Formula; Space group; System; Theory; Result
Fe2VSe3; Pmmn, no. 59; -; r2SCAN+rVV10; ΔE_f -0.52 eV atom⁻¹
Ni5GeO4(BO3)2; Pmc21, no. 26; (120) facet; r2SCAN+U; surface energy γ 1.11 J/m²
eta-Ti3N2; -; -; DFT (r2SCAN); ΔE_f -1.67 eV atom⁻¹
LuTc2; P63/mmc; -; r2SCAN+rVV10; "calculated density 11.76 g/cm3; ΔE vs. competing phases -143 meV/atom; E_coh per atom 6.24 eV atom⁻¹; DOS at E_F 1.08 per eV per atom"
Li2Mn2C12O12·2H2O; P21/c; -; DFT (r2SCAN); net spin moment 0.00 Bohr magnetons per atom
CdI2-type IrTe2; -; -; rev-vdW-DF2; net spin moment 0.00 Bohr magnetons per atom
Sc2Br3; C2/m, no. 12; -; vdW-DF3-opt2; atomic volume 27.4 Å3/atom
Ag3BiTe4; R3m, no. 160; -; r2SCAN+rVV10; "modulus of rigidity (G) 6 GPa; Young's modulus 17 GPa"
Ti2AlN; P63/mmc, no. 194; (10-10) facet; the study of adsorption in HSE06 (starting from r2SCAN's structures); HSE06 adsorption energy of H -0.87 eV
VMo2O6; P42/mnm; -; r2SCAN+U+rVV10; "highest magnetic moment on any atom 1.13 Bohr magnetons; saturation magnetization 0.59 T; Fermi-level spin polarization magnitude 100 %; energy gain of the FM state over the most stable alternative spin configuration 17 meV per magnetic atom"
MgTi4Co5; P4/mmm, no. 123; (110) facet; DFT (r2SCAN); surface energy γ 2.24 J/m²
CaPt2Zn4; P42/mnm; (100) surface; DFT (r2SCAN); adsorption energy of intact H2 (r²SCAN) -0.09 eV
ZrMnGe; Pnma, no. 62; -; DFT (r2SCAN); bulk modulus 121 GPa
Ag2BeSnS4; I-42m, no. 121; (102) facet; DFT (r2SCAN); surface energy γ 0.48 J/m²
Ti2Be2Ga; Cmmm; (001) surface, slab: large; BEEF-vdW, on RPBE's structures; adsorption energy ΔE_H calculated with the BEEF-vdW functional -1.07 eV
NaScS2; P63/mmc, no. 194; NM calculation; DFT (r2SCAN); "calculated density 2.70 g/cm3; E_coh per atom 4.75 eV atom⁻¹"